Simulation summary

| compound | space group | case | functional | result |
|---|---|---|---|---|
| CoNi₂Cu | P4mm | -1% biaxial strain in the (001) plane | DFT-LDA | electronic density of states near the Fermi level (within about 0.2 eV) 1.149 states/eV per atom; average electron speed at the Fermi level 2.506 10⁵ m/s; near-E_F spin polarization -62.76 %; highest spin moment of any atom 1.628 μB |
| BaZrGe2 | Pmn21 | - | rSCAN | electronic density of states near the Fermi level (within about 0.2 eV) 0.536 states/eV per atom |
| AgCuAl | C2/m | -1.5% biaxial strain in the (001) plane | r2SCAN+rVV10 | electronic density of states near the Fermi level (within about 0.2 eV) 0.234 states/eV per atom |
| TaGe₂ | I4/mmm | +1% uniaxial strain along [100] | DFT-LDA | electronic density of states near the Fermi level (within about 0.2 eV) 0.268 states/eV per atom; average electron speed at the Fermi level 7.939 10⁵ m/s; strain energy 0.995 meV per atom; stress along the uniaxial loading direction (positive for tension) 2.109 GPa |
| WTaGe₂Si₂ | P4mm | - | DFT (PBEsol) | electronic density of states near the Fermi level (within about 0.2 eV) 0.253 states/eV per atom |
| TaVCN | R3m | - | DFT (PBE) | electronic density of states near the Fermi level (within about 0.2 eV) 0.440 states/eV per atom; average electron speed at the Fermi level 4.592 10⁵ m/s |
| HfTa₂C₃ | P3̄m1 | - | LAK | electronic density of states near the Fermi level (within about 0.2 eV) 0.238 states/eV per atom |
| Ti3Ir3GeSi2 | P-62m | on the lattice of Ti3Co3GeSi2 | AM05 | electronic density of states near the Fermi level (within about 0.2 eV) 0.550 states/eV per atom |